First-principles data

formula	space group	case	theory	remark	result
HfZrRuRh	F-43m, #216	-	GGA-PBEsol	-	theoretical E_gap 0.00 eV
FeCN2	P63/mmc	(11-20) surface, 7.6 Å film	HSE	not the ground state; doubtful	electron affinity (EA) 3.12 eV
Sc8As3PSb4	I4/mmm, #139	-	r2SCAN+SOC	-	density of states within about 0.4 eV of the Fermi energy 0.135 states/eV per atom; energy relative to the composition-weighted average of Sc2AsSb and Sc2PSb in their P4/mmm forms -0.395 meV per atom
Ta2Ru5As	Pbam, #55	-	r2SCAN+D3(BJ)-ATM	-	formation enthalpy -0.42 eV per atom